r2SCAN-D4/SMD//B3LYP-D4 predicts that the aqueous AlCl2(H2O)-AsH2 + OH⁻ reaction (Al–As cleavage, AlAs cluster model) (hydrolysis in 1 M etchant with 3 extra explicit solvent waters) (remark: this method missed its lab check; includes the metal's uptake of water; the metal may hold too few waters) has a ΔGRC relative to isolated reactants (T = 25 °C) of -75.4 kJ/mol, a G(TS1) − G(separated reactants) for Al–As scission at 25 °C of -40.6 kJ/mol, a free energy of the intermediate referenced to the isolated reactants, bond broken with no new group other than water on the metal, T = 25 °C of -75.1 kJ/mol and a Gibbs energy ΔG of the post-reactive complex relative to the reactants at infinite separation (25 °C) of -149.1 kJ/mol.
LC-ωPBE-D3(BJ)/SMD//B3LYP-D4 gives the aqueous cleavage of the Cd-Te bond of Cd(OH)(H2O)2-TeH (a cluster model of CdTe) by HCl (3 further explicit waters, etchant at 1 mol/L, its parts already together, a path on which the metal first binds the new group) (remark: this method missed its lab check; a structure keeps a stray imaginary mode; includes the metal's uptake of water; the metal may hold too few waters) a ΔGRC relative to isolated reactants (T = 25 °C) of -68.5 kJ/mol, a free energy of the Cd–Cl bond-forming transition state TS1 relative to the isolated reactants at 25 °C of -60.2 kJ/mol, a ΔG of the intermediate vs. separated reactants (bond intact, new ligand other than H2O on the metal, 25 °C) of -85.7 kJ/mol, a ΔG_TS2 relative to the free reactants (Cd-Te breaking, T = 25 °C) of -29.4 kJ/mol and a Gibbs energy ΔG of the post-reactive complex relative to the reactants at infinite separation (25 °C) of -42.9 kJ/mol.
PBE0-D3(BJ)/SMD//B3LYP-D4 predicts that the aqueous Si(GeH3)(OH)F-GeH3 + OH⁻ reaction (Si–Ge cleavage, SiGe cluster model) (plus 3 explicit H2O, etchant conc. 1 M, proceeding associatively) (remark: this method missed its lab check) has a ΔGRC relative to isolated reactants (T = 25 °C) of -20.8 kJ/mol, a ΔG(separated reactants → TS1) for Si-O formation with 2 H transfers at 25 °C of 22.3 kJ/mol, a Gibbs free energy of the first intermediate (adduct) relative to the separated reactants at 25 °C of -17.3 kJ/mol, a ΔG_TS2 relative to the free reactants (Si-Ge breaking, T = 25 °C) of -13.5 kJ/mol, a ΔG(IM2) relative to isolated reactants (bond cleaved, new group on central atom, T = 25 °C) of -41.1 kJ/mol and a Gibbs free energy change at 25 °C from the isolated reactants to the third transition state (transfer of hydrogen) of -38.0 kJ/mol.
LC-ωPBE-D3(BJ)/SMD//B3LYP-D4 gives the reaction of aqueous HF plus H3O⁺ that breaks the Ge–N bond in a GeF3-NH2 cluster representing the oxidized surface of germanium nitride (reactants plus 3 explicit H2O, preformed etchant complex conc. 1 M, associative mechanism) (remark: this method missed its lab check) a ΔGRC relative to isolated reactants (T = 25 °C) of 29.3 kJ/mol, a Gibbs free energy of the first transition state (Ge-F bond formation and H transfer) relative to the separated reactants at 25 °C of 31.8 kJ/mol, a Gibbs free energy of the first intermediate (adduct) relative to the separated reactants at 25 °C of -3.5 kJ/mol, a ΔG of the second intermediate vs. separated reactants (adduct, 25 °C) of -49.0 kJ/mol, a Gibbs free energy of TS3 (Ge–O bond formation with H transfer) relative to the separated reactants at 25 °C of -42.6 kJ/mol and a Gibbs energy ΔG at 25 °C of the third intermediate (an adduct) referenced to infinitely separated reactants of -84.4 kJ/mol.
PBE0-D3(BJ)/SMD//B3LYP-D4 predicts that the breaking of the Si-N bond of Si(OSiH3)2(NH2)-NHSiH3 by HF together with H3PO4 in water (silicon oxynitride cluster model) (reactants plus 3 explicit H2O, preformed etchant complex conc. 1 M, associative mechanism) (remark: this method missed its lab check) has a ΔGRC relative to isolated reactants (T = 25 °C) of -3.7 kJ/mol, a free energy of the Si–O bond-forming transition state TS1 relative to the isolated reactants at 25 °C of 9.7 kJ/mol, a Gibbs free energy of the first intermediate (adduct) relative to the separated reactants at 25 °C of -20.9 kJ/mol, a ΔG‡ of TS2 (2 H transfers) measured from the separated reactants at 25 °C of -3.0 kJ/mol, a ΔG of the second intermediate vs. separated reactants (adduct, 25 °C) of -27.8 kJ/mol and a Gibbs free energy of TS3 (Si–F bond formation with H transfer) relative to the separated reactants at 25 °C of 9.2 kJ/mol.
r2SCAN-D4/SMD//B3LYP-D4 gives the aqueous cleavage of the Si-H bond of Si-H at a corner of a ten-atom cage cut from silicon and capped with H, as on a (111) face (a cluster model of silicon) by HF with H3O⁺ (reactants plus 3 explicit H2O, preformed etchant complex conc. 1 M, direct non-adduct route) (remark: this method missed its lab check) a ΔGRC relative to isolated reactants (T = 25 °C) of 33.4 kJ/mol, a Gibbs free energy of activation for Si–F bond formation, Si–H bond cleavage and H transfer at 25 °C relative to the separated reactants of 129.7 kJ/mol and a Gibbs energy ΔG of the post-reactive complex relative to the reactants at infinite separation (25 °C) of -25.0 kJ/mol.
LC-ωPBE-D3(BJ)/SMD//B3LYP-D4 gives acid hydrolysis of the Si-O bond of Si(CH2OH)(OH)2-OSiH3 by H3O⁺ in water (cluster model of a low-k film or silane monolayer) (plus 3 explicit H2O, etchant conc. 1 M, proceeding associatively) (remark: this method missed its lab check; probably too high, as the hydronium must stay beside the bond) a ΔGRC relative to isolated reactants (T = 25 °C) of 24.1 kJ/mol, a ΔG(separated reactants → intermediate adduct) at 25 °C of 81.5 kJ/mol and a Gibbs energy ΔG of the post-reactive complex relative to the reactants at infinite separation (25 °C) of 50.6 kJ/mol.
ωB97M-V/SMD//B3LYP-D4 predicts that OH⁻-mediated Si–N bond breaking in the SiF3-NHSiH3 cluster model of silicon nitride in water (etchant at 1 mol/L, no additional explicit waters, associative path) (remark: this method missed its lab check; with so few waters the separated reactants lie too high, so the etchant seems too reactive) has a ΔGRC relative to isolated reactants (T = 25 °C) of -44.6 kJ/mol, a Gibbs free energy of the first transition state (Si-O bond formation and H transfer) relative to the separated reactants at 25 °C of 7.8 kJ/mol, a ΔG(separated reactants → intermediate adduct) at 25 °C of -130.9 kJ/mol, a ΔG_TS2 (Si-N breaking + H transfer, T = 25 °C, relative to the free reactants) of -13.2 kJ/mol and a Gibbs energy ΔG of the post-reactive complex relative to the reactants at infinite separation (25 °C) of -103.7 kJ/mol.